Simulation summary

Calculations on CaMgSe2 in #123 with GGA-PBEsol yield a static dielectric constant of 23.5.
Calculations on BiAsO4 in #88 (-1.5% (110) biaxial strain) with r²SCAN yield a static dielectric constant of 29.8.
With GGA-PBEsol, we obtain for anatase TiO2 ([001], [100] shear strain component = +3%) (remark: doubtful: the differences between the cells may be largely numerical noise or rounding) a static dielectric constant of 50.4. In experiments on unstrained TiO2 (anatase, I41/amd), the static permittivity is 31 (average over directions).
Calculations on vacancy-ordered double perovskite Rb2TiBr6 with GGA-PBEsol yield a static dielectric constant of 9.9.
With GGA-PBEsol, we obtain for Al2B3N5 in #119 (P = 2 GPa) a static dielectric constant of 9.3.
Calculations on ZrIrP in F-43m with GGA-PBEsol (remark: doubtful) yield a static dielectric constant of 23.0.
Calculations on Sr4AsSbBr2 in #10 with GGA-PBEsol (remark: doubtful) yield a static dielectric constant of 14.8.
Calculations on Al6WO12 in #148 with r²SCAN yield a static dielectric constant of 20.6.
With GGA-PBEsol, we obtain for rhombohedral LiNbO3 in #161 (+2% (0001) biaxial strain) a static dielectric constant of 43.1. In the lab, unstrained LiNbO3 (R3c) shows a static permittivity of 28 (single crystal, 298 K, component along modulating field).
With r²SCAN, we obtain for CdMgSSe in R3m (+1.5% biaxial strain in the (0001) plane, other dimensions held) a static dielectric constant of 8.2.
With r2SCAN+D4, we obtain for N2H8AtCl in #216 a static dielectric constant of 10.1.
With r²SCAN, we obtain for CuBS2 in #122 a static dielectric constant of 9.1.